| Compound | Case | Functional | Remark | s-projected atomic spin population (PAW sphere) [electrons] | p contribution to the atom's net spin in its projector augmented-wave (PAW) sphere [electrons] |
|---|---|---|---|---|---|
| low-density a-InGaZnO4 (ρ = 4.75 g/cm³) | O atom (neighbours Zn at 1.79 Å (which has 3 O), In at 2.09 Å (5 O), In at 2.26 Å (5 O); 3.45 Å from the defect) at an O vacancy (charge +1; the missing O was bonded to 2 In and 1 Zn; nearest metals In at 2.0 Å, In at 2.5 Å, Zn at 2.7 Å, Ga at 3.3 Å and In at 3.6 Å) | r2SCAN meta-GGA | a learned potential made the glass; this form is never the stable one in HSE06 | 0.005 | 0.087 |